DFT (PBEsol) run on cuprite-type disilver oxide finished: lowest zone-centre optic mode frequency (negative when imaginary) = 43.77 1/cm
Stillinger-Weber (force field) run on tungsten(IV) telluride (WTe2), atomically thin sheet, -0.8% uniaxial strain in its plane, at right angles to a shortest lattice vector finished: strain energy Es = 0.620 meV atom⁻¹, uniaxial stress (tension positive) = -0.675 N/m
MACE-MPA-0 (machine-learned potential) run on HfSi6C4Ge3 in R3m finished: mean atomic volume = 14.8 A^3/atom
DFT (PBE) run on Ga2Al4AsPSb4 in P3m1, -2.4% biaxial strain in the (0001) plane finished: εzz (z normal to the (0001) plane) = 1.196 %
DFT (PBEsol) run on α-PbO2-type tin(IV) oxide, +2% biaxial strain in the (010) plane (remark: doubtful) finished: ε(0) = 13.3; vs lab value: unstrained SnO2 (cassiterite, P42/mnm): static permittivity 14 (natural mineral grains)
DFT (PBE) run on HfMoS5 in I4mm, at 3 GPa finished: mean atomic volume = 32.8 A^3/atom
r2SCAN meta-GGA run on InAgSn2O6 in I-42m finished: formation energy = -1.43 eV atom⁻¹
B3LYP run on Zn2SSe in R3m finished: calculated electronic band gap = 2.99 eV